First-principles data

Mo2N (space group I4_1/amd), interstitial Fe (Fe_i) diffusion; r2SCAN; QTAIM (Bader) net atomic charge of Fe at the saddle point: 0.04 e; m_Fe at the TS: 1.01 μ_B; relaxation volume ΔV_rel at the transition state: 14.5 Å3; shortest Fe–N separation in the transition-state geometry: 2.02 Å; shortest Fe–Mo separation in the transition-state geometry: 2.12 Å